DFT results

| Formula | Case | Theory | Remark | Result |
|---|---|---|---|---|
| a free-standing (0001) film of 6 cation layers cut from wurtzite (P63mc) ZnO | 2×2 cell, with 1 × (F⁻ added on the positive face and H⁺ added on the negative face) per 36 Å² cell | r2SCAN on r2SCAN+rVV10 geometries | not checked against measurements; unsure, as the film's gap is nearly or fully closed in r2SCAN+rVV10; sensitive to the arrangement of H | electron potential energy in vacuum outside the positive polar surface minus that outside the negative one -2.48 eV |
| amorphous HfO2 with 6.7 F per nm² | C atom (bonded to 3 H and C; 0.6 Å above the adsorbate-free surface's top heavy atom; one of 2 alike) of intact adsorbed AlEt3, coverage 0.84 per nm² | r2SCAN ΔSCF on r2SCAN+rVV10 geometries | not checked against measurements; one small patch, and a learned potential made the glass; the surface is metastable, as it has a lower form | C 1s binding energy shift relative to C bonded to 3 H and C in gas-phase AlEt3 -0.48 eV; initial-state C 1s CLS vs. C bonded to 3 H and C in gas-phase AlEt3 0.57 eV; final-state (screening) contribution to the C 1s binding-energy shift relative to C bonded to 3 H and C in gaseous AlEt3 -1.05 eV |